First-principles data

Crystal & Space group & Theory & Result \\
\hline
Cu2O(SeO3)2 & Pba2 & r2SCAN+rVV10 & hole effective mass along [010] 5.9 m_e; m_h* along c 13 m_e; m*_h,a 16 m_e \\
TlAg2CrCl8 & P2/m & r2SCAN+U+rVV10 & hole effective mass along [010] 1.7 m_e; hole effective mass at 6° from [101] 5.9 m_e \\
C10H8N14O10 & P-1 & r2SCAN+rVV10 & hole effective mass at 17° from the normal to the ab plane 1.2 m_e; hole effective mass at 13° from [1−10] 3.3 m_e; hole effective mass at 12° from [110] 5.9 m_e \\
Li3Tb2HoSe6 & C2/m & DFT (r2SCAN) & effective hole mass along the ab-plane normal 0.35 m_e; m*_h,a 1.9 m_e; hole effective mass along [010] 1.9 m_e \\
BeCdSi2As4 & I-4 & DFT (r2SCAN) & valence-band hole effective mass within the ab plane 0.38 m_e; m_h* along c 0.42 m_e \\
Ti2OsPdSb2 & I-42d & DFT (r2SCAN) & valence-band hole effective mass within the ab plane 0.98 m_e; m_h* along c 0.97 m_e \\
Rb2InBr3 & C2/c & r2SCAN+rVV10 & hole effective mass along [010] 0.40 m_e; effective mass of holes at 10° to the c-axis 14 m_e \\
Cs2V5O13 & I4mm & r2SCAN+U & valence-band hole effective mass within the ab plane 40 m_e \\
K3Na3HgF8 & R-3m & DFT (r2SCAN) & valence-band hole effective mass within the ab plane 11 m_e; m_h* along c 42 m_e \\
Na3Sr2EuBiP2 & Amm2 & r2SCAN+rVV10 & m*_h,a 2.9 m_e \\
KScW2O8 & C2/c & DFT (r2SCAN) & hole effective mass at 8° from the a* axis 2.6 m_e; hole effective mass along [010] 3.0 m_e; effective mass of holes at 8° to the c-axis 8.2 m_e \\
Li4Cu3CrO8 & R-3m & DFT (r2SCAN) & valence-band hole effective mass within the ab plane 1.9 m_e \\
C12H12Cl2N2Zn & P21/m & r2SCAN+rVV10 & hole effective mass along [010] 1.8 m_e; hole effective mass at 6 degrees from the crystallographic a direction 4.3 m_e; hole effective mass at 6° from the normal to the ab plane 27 m_e \\
Ca2Mg2As2O & I4/mmm & DFT (r2SCAN) & valence-band hole effective mass within the ab plane 0.40 m_e; m_h* along c 4.7 m_e \\
Cs2AgCaBr5 & Cmc21 & r2SCAN+rVV10 & m*_h,a 1.3 m_e; m_h* along c 2.6 m_e \\
NaTiO2 & C2/m & r2SCAN+U & hole effective mass along [010] 4.0 m_e; hole effective mass at 25° from the a* axis 14 m_e; effective mass of holes at 25° to the c-axis 21 m_e \\
ScI2Cl & C2/m & r2SCAN+rVV10 & hole effective mass at 9° from [101] 0.54 m_e; hole effective mass at 8° from [10−1] 1.3 m_e; hole effective mass along [010] 1.6 m_e \\
LaHP2O7·3H2O & Aea2 & r2SCAN+rVV10 & m_h* along c 1.7 m_e; m*_h,a 2.0 m_e \\
Na2AgP2O7 & C2/c & DFT (r2SCAN) & hole effective mass at 3 degrees from the crystallographic a direction 20 m_e; hole effective mass along [010] 36 m_e; hole effective mass at 3° from the normal to the ab plane 37 m_e \\
Cs2SrThSe4 & P2/m & r2SCAN+rVV10 & hole effective mass along [010] 0.78 m_e; hole effective mass at 19° from [101] 0.96 m_e; hole effective mass at 12° from [10−1] 1.9 m_e \\
Cs3Sr2Br4Cl3 & Imm2 & r2SCAN+rVV10 & m_h* along c 5.2 m_e; m*_h,a 6.8 m_e; hole effective mass along [010] 43 m_e \\
Rb2ZrH6 & Ama2 & DFT (r2SCAN) & m*_h,a 1.1 m_e; hole effective mass along [010] 1.5 m_e; m_h* along c 4.7 m_e \\
C18H18O & P21 & r2SCAN+rVV10 & hole effective mass along [010] 7.8 m_e \\
SrRhSbO6 & P312 & DFT (r2SCAN) & valence-band hole effective mass within the ab plane 1.4 m_e; m_h* along c 31 m_e \\
BaAuSeF & Cmme & DFT (r2SCAN) & m*_h,a 0.29 m_e; hole effective mass along [010] 0.32 m_e \\
AgAsO3 & C2/m & DFT (r2SCAN) & hole effective mass at 12° from [101] 0.50 m_e; effective hole mass m_h parallel to [10−1] 2.8 m_e; hole effective mass along [010] 15 m_e \\
Cs2CaCl3F & Immm & r2SCAN+rVV10 & m*_h,a 2.0 m_e; hole effective mass along [010] 3.6 m_e \\
Rb3AsF6 & R3 & DFT (r2SCAN) & valence-band hole effective mass within the ab plane 14 m_e; m_h* along c 21 m_e \\
Rb2LiVCl6 & C2/m & r2SCAN+U+rVV10 & hole effective mass along a* 12 m_e; hole effective mass along [010] 30 m_e; m_h* along c 47 m_e \\
CaAgNiF6 & C2/c & r2SCAN+U & hole effective mass along [010] 2.5 m_e; hole effective mass at 12° from the normal to the ab plane 2.6 m_e; hole effective mass at 12 degrees from the crystallographic a direction 3.5 m_e \\
Ga3AsTeSe2 & Cm & r2SCAN+rVV10 & hole effective mass along [010] 0.19 m_e; hole effective mass at 11° from the normal to the ab plane 0.85 m_e; hole effective mass at 11 degrees from the crystallographic a direction 7.5 m_e \\
Rb2KCdCl5 & Immm & r2SCAN+rVV10 & hole effective mass along [010] 0.59 m_e; m*_h,a 15 m_e; m_h* along c 24 m_e \\